Computed values

Crystal	Symmetry	System	experiment	Method	Remark	Result
CFeO2Sr	P4/mmm	spins ferromagnetic	-	MS2	-	electronic density of states near the Fermi level (within about 0.4 eV) 0.554 states/eV per atom; degree of spin polarisation around E_F -19.33 %; largest on-site spin moment 1.320 Bohr magnetons
CoRh	P-3m1	-1% uniaxial strain along [11-20]	-	DFT-PBE	-	electronic density of states near the Fermi level (within about 0.4 eV) 1.235 states/eV per atom; largest on-site spin moment 1.814 Bohr magnetons; total energy per atom referenced to zero strain 1.331 meV per atom; uniaxial stress σ (positive in tension) -3.313 GPa
AuGeSc	P4222	-	-	WC	-	electronic density of states near the Fermi level (within about 0.4 eV) 0.696 states/eV per atom
NbO8TiV2	Immm	-	-	RPBE	-	electronic density of states near the Fermi level (within about 0.4 eV) 0.446 states/eV per atom; degree of spin polarisation around E_F 92.16 %; largest on-site spin moment 1.313 Bohr magnetons
TiVMo2N4	P-6m2	-	-	DFT-PBE	-	electronic density of states near the Fermi level (within about 0.4 eV) 0.367 states/eV per atom
NbNiO4	P2/c	on the lattice of FeNbO4	-	DFT (r2SCAN)	-	electronic density of states near the Fermi level (within about 0.4 eV) 0.350 states/eV per atom; degree of spin polarisation around E_F 68.27 %; largest on-site spin moment 1.030 Bohr magnetons
Ge2NiPt	P21/c	-3.6% uniaxial strain along [001]	-	DFT-PBEsol	-	electronic density of states near the Fermi level (within about 0.4 eV) 0.326 states/eV per atom; uniaxial stress σ (positive in tension) -5.595 GPa
AlC2Mo3 MAX phase	-	-2.4% biaxial strain in the (0001) plane	-	AM05	-	electronic density of states near the Fermi level (within about 0.4 eV) 0.773 states/eV per atom
TiMoRu2Si2	Pmc21	-	-	DFT-PBEsol	-	electronic density of states near the Fermi level (within about 0.4 eV) 0.726 states/eV per atom
Br2Cu3O4Sr2	I4/mmm	-	-	DFT-PBE	-	electronic density of states near the Fermi level (within about 0.4 eV) 0.250 states/eV per atom; degree of spin polarisation around E_F 10.84 %; largest on-site spin moment 0.484 Bohr magnetons
HfW2TaO8	P2/m	-	-	BLYP	-	electronic density of states near the Fermi level (within about 0.4 eV) 0.483 states/eV per atom
AsCu6S8Sb	Pm	+1.2% biaxial strain in the (100) plane	-	DFT-PBE	-	electronic density of states near the Fermi level (within about 0.4 eV) 0.333 states/eV per atom; total energy per atom referenced to zero strain 2.198 meV per atom; average in-plane stress (tensile positive) 1.591 GPa
sulfur	Pmma	-	-	PBE+D3(BJ)	-	electronic density of states near the Fermi level (within about 0.4 eV) 0.429 states/eV per atom
CaNi5SrZn5	Cmm2	+3% uniaxial strain along [100]	-	DFT-PBEsol	-	electronic density of states near the Fermi level (within about 0.4 eV) 0.602 states/eV per atom
MoN2W	P3m1	+1.5% biaxial strain in the (0001) plane, other dimensions held	-	DFT (LDA)	-	electronic density of states near the Fermi level (within about 0.4 eV) 0.385 states/eV per atom; average in-plane stress (tensile positive) 11.90 GPa
GeP8Si5	Pm	-	-	WC	-	electronic density of states near the Fermi level (within about 0.4 eV) 0.126 states/eV per atom
Mo3N4W	P3m1	-	-	optB88-vdW	-	electronic density of states near the Fermi level (within about 0.4 eV) 0.384 states/eV per atom
MnTe	Cmcm	-	MnTe (NiAs type, P63/mmc): ordered moment = 5 μB (for Mn)	MS2	-	electronic density of states near the Fermi level (within about 0.4 eV) 0.337 states/eV per atom; largest on-site spin moment 3.862 Bohr magnetons
CuGaSTe	Aem2	-	-	DFT-PBE	-	electronic density of states near the Fermi level (within about 0.4 eV) 0.110 states/eV per atom
CoNi2RuSi8	R3m	at 4 GPa	-	DFT (r2SCAN)	-	electronic density of states near the Fermi level (within about 0.4 eV) 0.234 states/eV per atom
HfN6Ti2Zr3	Amm2	-1.5% biaxial strain in the (001) plane	-	DFT (r2SCAN)	-	electronic density of states near the Fermi level (within about 0.4 eV) 0.341 states/eV per atom; total energy per atom referenced to zero strain 10.90 meV per atom; average in-plane stress (tensile positive) -10.34 GPa
BLaPt2	P6222	+3% biaxial strain in the (0001) plane	-	DFT-PBE	-	electronic density of states near the Fermi level (within about 0.4 eV) 0.366 states/eV per atom; total energy per atom referenced to zero strain 13.53 meV per atom; average in-plane stress (tensile positive) 3.741 GPa
SSeV	P3m1	-1% biaxial strain in the (0001) plane	-	PBE+D3(BJ)	-	electronic density of states near the Fermi level (within about 0.4 eV) 0.526 states/eV per atom; degree of spin polarisation around E_F -12.82 %; largest on-site spin moment 0.746 Bohr magnetons; total energy per atom referenced to zero strain 2.221 meV per atom; average in-plane stress (tensile positive) -1.938 GPa
C8CoMnTa6	C2/m	+2% biaxial strain in the (100) plane, other dimensions held	-	DFT-PBEsol	-	electronic density of states near the Fermi level (within about 0.4 eV) 0.497 states/eV per atom; total energy per atom referenced to zero strain 18.46 meV per atom; average in-plane stress (tensile positive) 14.14 GPa
CrAl5	P6322	-0.75% biaxial strain in the (0001) plane	-	DFT-PBE	-	electronic density of states near the Fermi level (within about 0.4 eV) 0.310 states/eV per atom; total energy per atom referenced to zero strain 1.376 meV per atom; average in-plane stress (tensile positive) -1.950 GPa
MoN2Ta	P-6	-	-	PW91	-	electronic density of states near the Fermi level (within about 0.4 eV) 0.524 states/eV per atom
HfZr2N3	Cmcm	-2% biaxial strain in the (001) plane	-	DFT-PBEsol	-	electronic density of states near the Fermi level (within about 0.4 eV) 0.294 states/eV per atom; total energy per atom referenced to zero strain 20.97 meV per atom; average in-plane stress (tensile positive) -14.99 GPa
CrCuS4Ti	Imma	+0.5% biaxial strain in the (100) plane	-	DFT (r2SCAN)	-	electronic density of states near the Fermi level (within about 0.4 eV) 0.156 states/eV per atom; degree of spin polarisation around E_F 20.62 %; largest on-site spin moment 2.986 Bohr magnetons; total energy per atom referenced to zero strain 0.428 meV per atom; average in-plane stress (tensile positive) 0.899 GPa
RuSiTa	Ima2	-1% biaxial strain in the (001) plane	-	LAK	-	electronic density of states near the Fermi level (within about 0.4 eV) 0.623 states/eV per atom
GaIn5Sb6	C2/m	+1.2% shear strain between [010] and [001]	-	PBEsol+D3	doubtful	electronic density of states near the Fermi level (within about 0.4 eV) 0.544 states/eV per atom
AlMg	Fd-3m	-	-	AM05	-	electronic density of states near the Fermi level (within about 0.4 eV) 0.465 states/eV per atom
AlCMn3	Pm-3m	spins ferromagnetic	AlCMn3 (perovskite type, Pm-3m): ordered moment = 1.25 μB (for Mn)	DFT-PBE	-	electronic density of states near the Fermi level (within about 0.4 eV) 0.844 states/eV per atom; degree of spin polarisation around E_F -30.60 %; largest on-site spin moment 1.322 Bohr magnetons